DFT results

1. elementary step H₂O* + I* → HI* + OH* on Co/Si-terminated CoSi(100): harmonic transition-state theory on optB88-vdW//rev-vdW-DF2 (remark: the same calculation in rev-vdW-DF2 missed its lab check on barriers) log10 k_fwd (s⁻¹ per site, unit coverages) at 200 °C 6.8, log10 k_fwd (s⁻¹ per site, unit coverages) at 300 °C 7.8, log10 k_fwd (s⁻¹ per site, unit coverages) at 400 °C 8.5, log10 of the reverse rate constant in s⁻¹ at 300 °C, per site at unit coverages 12.4
2. CH₂CHCH₂* → CH₂CCH₂* + H* on Ir(211): harmonic transition-state theory on RPBE//rev-vdW-DF2 log10(k1/s⁻¹), forward step, T = 200 °C 5.0, log10(k1/s⁻¹), forward step, T = 300 °C 6.3, log10(k1/s⁻¹), forward step, T = 400 °C 7.3, log10 of the reverse rate constant in s⁻¹ at 300 °C, per site at unit coverages 7.9
3. the reaction Ru(C2H5)Cp(CO)* → Ru(C2H5)(CO)* + (Cp)* on Ru(10-15): harmonic transition-state theory on r²SCAN+rVV10//rev-vdW-DF2 (remark: the same calculation in rev-vdW-DF2 missed its lab check on barriers; the barrier may be too low, as DFT didn't follow the whole path; the barrier may be far too high, as the path may not begin at the reactant's lowest pose) log10(k1/s⁻¹), forward step, T = 200 °C 7.2, log10(k1/s⁻¹), forward step, T = 300 °C 8.2, log10(k1/s⁻¹), forward step, T = 400 °C 8.9, log10 of the reverse rate constant in s⁻¹ at 300 °C, per site at unit coverages 3.9
4. CH₃I* → CH₃* + I* on W(110): harmonic transition-state theory on rev-vdW-DF2 (remark: this method missed its lab check on barriers) log10(k1/s⁻¹), forward step, T = 200 °C 10.4, log10(k1/s⁻¹), forward step, T = 300 °C 10.9, log10(k1/s⁻¹), forward step, T = 400 °C 11.2, log10 of the reverse rate constant in s⁻¹ at 300 °C, per site at unit coverages -7.7, reactive sticking coefficient at 300 °C (log10) 0.0
5. the reaction Al(C2H5)2Cl* → Al(C2H5)2* + Cl* on Al/Ir-terminated IrAl(110): harmonic transition-state theory on optB88-vdW//rev-vdW-DF2 (remark: the same calculation in rev-vdW-DF2 missed its lab check on barriers) log10(k1/s⁻¹), forward step, T = 200 °C 9.5, log10(k1/s⁻¹), forward step, T = 300 °C 10.1, log10(k1/s⁻¹), forward step, T = 400 °C 10.4, log10 of the reverse rate constant in s⁻¹ at 300 °C, per site at unit coverages 12.1, reactive sticking coefficient at 300 °C (log10) 0.0
6. surface reaction SiClF₃(ads) → SiF₃(ads) + Cl(ads) on C49-TiSi₂(021) with Si termination (lattice parameters a < c < b): harmonic transition-state theory on RPBE//rev-vdW-DF2 (remark: the saddle is mainly another motion than the bond's breaking; the reactant is unbound in this method, so this means little) log10(k1/s⁻¹), forward step, T = 200 °C 3.9, log10(k1/s⁻¹), forward step, T = 300 °C 5.3, log10(k1/s⁻¹), forward step, T = 400 °C 6.3
7. MoI₂* → MoI* + I* on Mo(321): harmonic transition-state theory on r²SCAN+rVV10//rev-vdW-DF2 (remark: the same calculation in rev-vdW-DF2 missed its lab check on barriers; DFT didn't follow the whole path) log10(k1/s⁻¹), forward step, T = 200 °C 9.1, log10(k1/s⁻¹), forward step, T = 300 °C 9.7, log10(k1/s⁻¹), forward step, T = 400 °C 10.0, log10 of the reverse rate constant in s⁻¹ at 300 °C, per site at unit coverages 10.2
8. the reaction SiHF2* → SiF2* + H* on Si-terminated tetragonal WSi2(112): harmonic transition-state theory on RPBE//rev-vdW-DF2 log10(k1/s⁻¹), forward step, T = 200 °C 5.0, log10(k1/s⁻¹), forward step, T = 300 °C 6.2, log10(k1/s⁻¹), forward step, T = 400 °C 7.1, log10 of the reverse rate constant in s⁻¹ at 300 °C, per site at unit coverages 6.0
9. CH₃CH₂CH₂C(ads) → CH₃CH₂CHC(ads) + H(ads) on hexagonal MoSi₂(101̄1) (Si termination): harmonic transition-state theory on r²SCAN+rVV10//rev-vdW-DF2 (remark: the same calculation in rev-vdW-DF2 missed its lab check on barriers) log10(k1/s⁻¹), forward step, T = 200 °C 11.0, log10(k1/s⁻¹), forward step, T = 300 °C 11.3, log10(k1/s⁻¹), forward step, T = 400 °C 11.6, log10 of the reverse rate constant in s⁻¹ at 300 °C, per site at unit coverages 8.2
10. the reaction CH3CH2C* → CH3CHC* + H* on Si-terminated TaSi2(10-12): harmonic transition-state theory on r²SCAN+rVV10//rev-vdW-DF2 (remark: the same calculation in rev-vdW-DF2 missed its lab check on barriers) log10(k1/s⁻¹), forward step, T = 200 °C 5.8, log10(k1/s⁻¹), forward step, T = 300 °C 7.0, log10(k1/s⁻¹), forward step, T = 400 °C 7.9, log10 of the reverse rate constant in s⁻¹ at 300 °C, per site at unit coverages 6.5
11. AlClI₃* dissociation to AlI₃* + Cl* on the (110) face of the γ phase of TiAl, Al-terminated: harmonic transition-state theory on r²SCAN+rVV10//rev-vdW-DF2 (remark: the same calculation in rev-vdW-DF2 missed its lab check on barriers; a bond is so stretched that an adsorbate may be little more than its pieces; the saddle has no imaginary mode on a rigid slab; the slab's lower magnetic state isn't used; a reactant or product has no intact minimum; further bonds break past the saddle) log10(k1/s⁻¹), forward step, T = 200 °C 11.8, log10(k1/s⁻¹), forward step, T = 300 °C 11.8, log10(k1/s⁻¹), forward step, T = 400 °C 11.9
12. the reaction Ni(acac)* + H* → Ni* + Hacac* on Al/Ni-terminated NiAl(110), Hacac: acetylacetone (enol), acac: acetylacetonate: harmonic transition-state theory on r²SCAN+rVV10//rev-vdW-DF2 (remark: the same calculation in rev-vdW-DF2 missed its lab check on barriers; the saddle is only one stage's, and another may be higher; DFT didn't follow the whole path) log10 k_fwd (s⁻¹ per site, unit coverages) at 200 °C -7.3, log10 k_fwd (s⁻¹ per site, unit coverages) at 300 °C -3.7, log10 k_fwd (s⁻¹ per site, unit coverages) at 400 °C -1.2, log10 of the reverse rate constant in s⁻¹ at 300 °C, per site at unit coverages 11.5
13. reaction Rh(cyclo[CH2CH2CHCHCH2CHCHCH])(EtCp)* → Rh(EtCp)* + cyclo[CH2CH2CHCHCH2CHCHCH]* on Rh(211): harmonic transition-state theory on RPBE//rev-vdW-DF2 (remark: close to its periodic image, so may depend on the cell's size; the barrier may be far too high, as the path may not begin at the reactant's lowest pose) log10(k1/s⁻¹), forward step, T = 200 °C 6.0, log10(k1/s⁻¹), forward step, T = 300 °C 7.3, log10(k1/s⁻¹), forward step, T = 400 °C 8.2, log10 of the reverse rate constant in s⁻¹ at 300 °C, per site at unit coverages -6.1
14. step in which adsorbed AlH(CH₃)₂Cl and adsorbed TaCl₄ react to give adsorbed Ta(CH₃)Cl₄ and adsorbed AlH(CH₃)Cl on Al-terminated Al₃Ta(110): harmonic transition-state theory on optB88-vdW//rev-vdW-DF2 (remark: the same calculation in rev-vdW-DF2 missed its lab check on barriers; the program warned about an electronic state; the saddle is only one stage's, and another may be higher; the barrier may be too low, as DFT didn't follow the whole path; DFT didn't follow the whole path) log10 k_fwd (s⁻¹ per site, unit coverages) at 200 °C -12.7, log10 k_fwd (s⁻¹ per site, unit coverages) at 300 °C -8.5, log10 k_fwd (s⁻¹ per site, unit coverages) at 400 °C -5.6
15. surface reaction SiH₃N(CH₃)₂_ads → N(CH₃)₂_ads + SiH₃_ads on Mo₅Si₃(110), Si termination: harmonic transition-state theory on RPBE//rev-vdW-DF2 (remark: further bonds break past the saddle) log10(k1/s⁻¹), forward step, T = 200 °C 4.7, log10(k1/s⁻¹), forward step, T = 300 °C 5.9, log10(k1/s⁻¹), forward step, T = 400 °C 6.7, log10 of the reverse rate constant in s⁻¹ at 300 °C, per site at unit coverages 1.8, reactive sticking coefficient at 300 °C (log10) -7.2
16. reaction Ta((CH3)3CN)(N(CH3)2)(NH2)* → Ta((CH3)3CN)(N(CH3)2)* + NH2* on N-terminated ε-TaN(10-11): harmonic transition-state theory on rev-vdW-DF2 (remark: this method missed its lab check on barriers) log10(k1/s⁻¹), forward step, T = 200 °C 3.3, log10(k1/s⁻¹), forward step, T = 300 °C 5.0, log10(k1/s⁻¹), forward step, T = 400 °C 6.3, log10 of the reverse rate constant in s⁻¹ at 300 °C, per site at unit coverages 3.1
17. surface reaction cyclo[CH(SiCl)CHCHCHCH]* → cyclo[CH(Si)CHCHCHCH]* + Cl* over the Si-terminated (111) plane of NiSi₂: harmonic transition-state theory on RPBE//rev-vdW-DF2 log10(k1/s⁻¹), forward step, T = 200 °C 6.7, log10(k1/s⁻¹), forward step, T = 300 °C 7.7, log10(k1/s⁻¹), forward step, T = 400 °C 8.5, log10 of the reverse rate constant in s⁻¹ at 300 °C, per site at unit coverages 6.7
18. reaction Al(Me-amd)(CH3)* → Al(Me-amd)* + CH3* on Al-terminated RuAl(100), Me-amd: N,N'-dimethylacetamidinate: harmonic transition-state theory on RPBE//rev-vdW-DF2 log10(k1/s⁻¹), forward step, T = 200 °C 1.4, log10(k1/s⁻¹), forward step, T = 300 °C 3.5, log10(k1/s⁻¹), forward step, T = 400 °C 5.0, log10 of the reverse rate constant in s⁻¹ at 300 °C, per site at unit coverages 6.5
19. reaction iPr-dad* → CH3CH(CH3)NCHCHNC(CH3)CH3* + H* on Ni/Si-terminated NiSi(111), iPr-dad: 1,4-diisopropyl-1,4-diazabutadiene: harmonic transition-state theory on optB88-vdW//rev-vdW-DF2 (remark: the same calculation in rev-vdW-DF2 missed its lab check on barriers; the surface itself rearranges) log10(k1/s⁻¹), forward step, T = 200 °C 1.1, log10(k1/s⁻¹), forward step, T = 300 °C 3.2, log10(k1/s⁻¹), forward step, T = 400 °C 4.8, log10 of the reverse rate constant in s⁻¹ at 300 °C, per site at unit coverages 3.7
20. reaction Zr(Cp)* → Zr* + (Cp)* on Si-terminated ZrSi2(021) (axes c < a < b): harmonic transition-state theory on RPBE//rev-vdW-DF2 (remark: the saddle has no imaginary mode on a rigid slab; the surface itself rearranges; DFT didn't follow the whole path) log10(k1/s⁻¹), forward step, T = 200 °C -22.3, log10(k1/s⁻¹), forward step, T = 300 °C -16.3, log10(k1/s⁻¹), forward step, T = 400 °C -12.1, log10 of the reverse rate constant in s⁻¹ at 300 °C, per site at unit coverages 2.8
21. reaction CuCl* → Cu* + Cl* on Al-terminated θ-CuAl2(001) precovered with 3.4 CH3CH(CH2)CH3 per nm², periodic surface cell of 1.46 square nanometres: harmonic transition-state theory on RPBE//rev-vdW-DF2 (remark: the surface itself rearranges; the layer rearranges into a higher form than its reference, and a lower one may exist; no saddle, as the path falls straight to the products) log10(k1/s⁻¹), forward step, T = 200 °C 11.6, log10(k1/s⁻¹), forward step, T = 300 °C 11.7, log10(k1/s⁻¹), forward step, T = 400 °C 11.7, log10 of the reverse rate constant in s⁻¹ at 300 °C, per site at unit coverages 4.8, log10 of the reactive uptake coefficient at 300 °C, excluding site blocking by the layer 0.0
22. conversion of the ring species cyclo[CH₂CH₂CH₂CH₂CHCH]* to cyclo[CH₂CH₂CH₂CHCHCH]* with release of H* onto Cu(111): harmonic transition-state theory on r²SCAN+rVV10//rev-vdW-DF2 (remark: the same calculation in rev-vdW-DF2 missed its lab check on barriers) log10(k1/s⁻¹), forward step, T = 200 °C 4.1, log10(k1/s⁻¹), forward step, T = 300 °C 5.6, log10(k1/s⁻¹), forward step, T = 400 °C 6.6, log10 of the reverse rate constant in s⁻¹ at 300 °C, per site at unit coverages 8.0, reactive sticking coefficient at 300 °C (log10) -3.5
23. bond-breaking step that turns adsorbed CH₃NH into adsorbed CH₂NH plus hydrogen adatom on Al/Rh-terminated RhAl(110): harmonic transition-state theory on optB88-vdW//rev-vdW-DF2 (remark: the same calculation in rev-vdW-DF2 missed its lab check on barriers) log10(k1/s⁻¹), forward step, T = 200 °C 4.5, log10(k1/s⁻¹), forward step, T = 300 °C 5.9, log10(k1/s⁻¹), forward step, T = 400 °C 6.9, log10 of the reverse rate constant in s⁻¹ at 300 °C, per site at unit coverages 7.2
24. surface step CH₂CH* + O* → CH₂C* + OH* on the (111) face of platinum: harmonic transition-state theory on rev-vdW-DF2 (remark: this method missed its lab check on barriers) log10 k_fwd (s⁻¹ per site, unit coverages) at 200 °C 0.2, log10 k_fwd (s⁻¹ per site, unit coverages) at 300 °C 2.6, log10 k_fwd (s⁻¹ per site, unit coverages) at 400 °C 4.2, log10 of the reverse rate constant in s⁻¹ at 300 °C, per site at unit coverages 0.4